Calculated properties

crystal & symmetry & case & functional & remark & result \\
\hline
K₃NaCaC₃N₆ & R3̄m, no. 166 & temperature: 300 & HSE & - & phonon thermal conductivity in the direction of highest conductivity at 300 K from HSE06 Boltzmann transport calculations 1.40 W m-1 K-1; average lattice thermal conductivity without isotope scattering at 300 K from the Boltzmann transport equation using HSE06 1.36 W m-1 K-1; fractional four-phonon scattering rate Γ4/Γ_tot of heat-carrying phonons at 300 K from the HSE06 Boltzmann transport equation (BTE) 23.2 %; Λ at κ_cum/κL = 0.5 (HSE06 phonon BTE, 300 K) 5.4 nm; κph(300 K) along a from HSE06 Boltzmann transport calculations 1.40 W m-1 K-1; b-axis lattice thermal conductivity at 300 K (HSE06, phonon BTE) 1.40 W m-1 K-1 \\
WAlDyO₆ & Pna2₁, no. 33 & temperature: 300 & HSE & - & phonon thermal conductivity in the direction of highest conductivity at 300 K from HSE06 Boltzmann transport calculations 7.88 W m-1 K-1; average lattice thermal conductivity without isotope scattering at 300 K from the Boltzmann transport equation using HSE06 6.57 W m-1 K-1; fractional four-phonon scattering rate Γ4/Γ_tot of heat-carrying phonons at 300 K from the HSE06 Boltzmann transport equation (BTE) 2.8 %; Λ at κ_cum/κL = 0.5 (HSE06 phonon BTE, 300 K) 52.4 nm; κph(300 K) along a from HSE06 Boltzmann transport calculations 4.95 W m-1 K-1; b-axis lattice thermal conductivity at 300 K (HSE06, phonon BTE) 6.74 W m-1 K-1 \\
HfZr2O3 & P-62m & temperature: 300 & HSE & k-mesh untested & phonon thermal conductivity in the direction of highest conductivity at 300 K from HSE06 Boltzmann transport calculations 24.86 W m-1 K-1; average lattice thermal conductivity without isotope scattering at 300 K from the Boltzmann transport equation using HSE06 24.48 W m-1 K-1; κph(300 K) along a from HSE06 Boltzmann transport calculations 24.86 W m-1 K-1; b-axis lattice thermal conductivity at 300 K (HSE06, phonon BTE) 24.86 W m-1 K-1; phonon thermal conductivity along c at 300 K from Boltzmann transport calculations with the HSE06 hybrid functional 18.94 W m-1 K-1 \\
BiMnGaO5 & Pbam & temperature: 300 & HSE & without scattering by spins & phonon thermal conductivity in the direction of highest conductivity at 300 K from HSE06 Boltzmann transport calculations 3.70 W m-1 K-1; average lattice thermal conductivity without isotope scattering at 300 K from the Boltzmann transport equation using HSE06 3.42 W m-1 K-1; κph(300 K) along a from HSE06 Boltzmann transport calculations 3.33 W m-1 K-1; b-axis lattice thermal conductivity at 300 K (HSE06, phonon BTE) 3.18 W m-1 K-1; phonon thermal conductivity along c at 300 K from Boltzmann transport calculations with the HSE06 hybrid functional 3.70 W m-1 K-1 \\
AlGaHgSiAs₄ & Pc, no. 7 & - & HSE & - & phonon thermal conductivity in the direction of highest conductivity at 300 K from HSE06 Boltzmann transport calculations 7.32 W m-1 K-1; HSE06 lattice thermal conductivity for 50 nm grains normalized to the bulk value at 300 K 30 % \\
AlMg₂LiS₄ & I4̄, no. 82 & temperature: 300 & HSE & - & phonon thermal conductivity in the direction of highest conductivity at 300 K from HSE06 Boltzmann transport calculations 18.48 W m-1 K-1; average lattice thermal conductivity without isotope scattering at 300 K from the Boltzmann transport equation using HSE06 17.99 W m-1 K-1; fractional four-phonon scattering rate Γ4/Γ_tot of heat-carrying phonons at 300 K from the HSE06 Boltzmann transport equation (BTE) 8.8 %; Λ at κ_cum/κL = 0.5 (HSE06 phonon BTE, 300 K) 96.2 nm; κph(300 K) along a from HSE06 Boltzmann transport calculations 18.48 W m-1 K-1; b-axis lattice thermal conductivity at 300 K (HSE06, phonon BTE) 18.48 W m-1 K-1 \\
Al₂MgSiN₄ & Pmn2₁, no. 31 & temperature: 300 & HSE & - & phonon thermal conductivity in the direction of highest conductivity at 300 K from HSE06 Boltzmann transport calculations 107.69 W m-1 K-1; average lattice thermal conductivity without isotope scattering at 300 K from the Boltzmann transport equation using HSE06 107.72 W m-1 K-1; fractional four-phonon scattering rate Γ4/Γ_tot of heat-carrying phonons at 300 K from the HSE06 Boltzmann transport equation (BTE) 2.1 %; Λ at κ_cum/κL = 0.5 (HSE06 phonon BTE, 300 K) 263.0 nm; κph(300 K) along a from HSE06 Boltzmann transport calculations 99.87 W m-1 K-1; b-axis lattice thermal conductivity at 300 K (HSE06, phonon BTE) 101.96 W m-1 K-1 \\
BeMgTe₂ & Pna2₁, no. 33 & temperature: 300 & HSE & - & phonon thermal conductivity in the direction of highest conductivity at 300 K from HSE06 Boltzmann transport calculations 13.87 W m-1 K-1; average lattice thermal conductivity without isotope scattering at 300 K from the Boltzmann transport equation using HSE06 14.89 W m-1 K-1; fractional four-phonon scattering rate Γ4/Γ_tot of heat-carrying phonons at 300 K from the HSE06 Boltzmann transport equation (BTE) 13.5 %; Λ at κ_cum/κL = 0.5 (HSE06 phonon BTE, 300 K) 109.3 nm; κph(300 K) along a from HSE06 Boltzmann transport calculations 12.40 W m-1 K-1; b-axis lattice thermal conductivity at 300 K (HSE06, phonon BTE) 13.20 W m-1 K-1 \\
TiGeO₄ & Cmmm, no. 65 & - & HSE & - & phonon thermal conductivity in the direction of highest conductivity at 300 K from HSE06 Boltzmann transport calculations 26.87 W m-1 K-1 \\
GaScO₃ & C2/m, no. 12 & temperature: 300 & HSE & - & phonon thermal conductivity in the direction of highest conductivity at 300 K from HSE06 Boltzmann transport calculations 33.66 W m-1 K-1; average lattice thermal conductivity without isotope scattering at 300 K from the Boltzmann transport equation using HSE06 23.10 W m-1 K-1; fractional four-phonon scattering rate Γ4/Γ_tot of heat-carrying phonons at 300 K from the HSE06 Boltzmann transport equation (BTE) 3.6 %; Λ at κ_cum/κL = 0.5 (HSE06 phonon BTE, 300 K) 73.5 nm; κph(300 K) along a from HSE06 Boltzmann transport calculations 15.79 W m-1 K-1; b-axis lattice thermal conductivity at 300 K (HSE06, phonon BTE) 33.66 W m-1 K-1 \\
Al₃Ga₄Ge₁₄P₇ & Pmm2, no. 25 & temperature: 300 & HSE & - & phonon thermal conductivity in the direction of highest conductivity at 300 K from HSE06 Boltzmann transport calculations 33.63 W m-1 K-1; average lattice thermal conductivity without isotope scattering at 300 K from the Boltzmann transport equation using HSE06 27.98 W m-1 K-1; fractional four-phonon scattering rate Γ4/Γ_tot of heat-carrying phonons at 300 K from the HSE06 Boltzmann transport equation (BTE) 6.0 %; Λ at κ_cum/κL = 0.5 (HSE06 phonon BTE, 300 K) 447.0 nm; κph(300 K) along a from HSE06 Boltzmann transport calculations 33.63 W m-1 K-1; b-axis lattice thermal conductivity at 300 K (HSE06, phonon BTE) 19.98 W m-1 K-1 \\
WRh₂O₆ & P4₂/mnm, no. 136 & temperature: 300 & HSE & - & phonon thermal conductivity in the direction of highest conductivity at 300 K from HSE06 Boltzmann transport calculations 22.81 W m-1 K-1; average lattice thermal conductivity without isotope scattering at 300 K from the Boltzmann transport equation using HSE06 20.86 W m-1 K-1; fractional four-phonon scattering rate Γ4/Γ_tot of heat-carrying phonons at 300 K from the HSE06 Boltzmann transport equation (BTE) 4.0 %; Λ at κ_cum/κL = 0.5 (HSE06 phonon BTE, 300 K) 74.6 nm; κph(300 K) along a from HSE06 Boltzmann transport calculations 22.81 W m-1 K-1; b-axis lattice thermal conductivity at 300 K (HSE06, phonon BTE) 22.81 W m-1 K-1 \\